Calculated properties

Q: What does MACE-MPA-0 (machine-learned potential) give for VMoN₂ in #187 (ε_[112̄0] = +1%, uniaxial)?
A: The cell volume per atom is 9.4 Å3/atom.

Q: What does MACE-MPA-0+D3(BJ) (machine-learned potential) give for TlSbO₂ in #99 (-0.75% (001) biaxial strain)?
A: The cell volume per atom is 19.7 Å3/atom.

Q: What does SevenNet-0 (machine-learned potential) give for CdMg₃S₂Te₂ in #35?
A: The cell volume per atom is 28.8 Å3/atom.

Q: What does DFT-PBE give for V₃Cu₃B in #227?
A: The cell volume per atom is 12.2 Å3/atom.